{"formula": "Ge–N bond-breaking step in wet etching of surface-oxidized germanium nitride by aqueous H₂O₂ (GeF₃-NH₂ cluster, no O–O scission)", "case": "associative attack at 1 molar etchant, with 3 more water molecules included explicitly", "xc": "LC-ωPBE-D3(BJ)/SMD//B3LYP-D4", "remark": "this method missed its lab check; in ωB97M-V/SMD it lies below a neighboring minimum, so is no barrier from that side", "Gibbs energy of the third transition state relative to the separated reactants (H transfer, 25 °C) [kJ/mol]": -1.0}